r2SCAN meta-GGA gives a free-standing (101) nanofilm (thickness 1.19 nm) of molybdenum disilicide (MoSi2) (space group I4/mmm) (12 atomic layers, both faces Si-terminated and cut 0.99 Å above the next Mo layer, with 7.4 H atoms/nm² adsorbed in an ordered layer on the top face) (remark: not checked against measurements) an E_ads per H atom (vs. ½ H2, negative = exothermic, ZPE excluded) of -0.59 eV.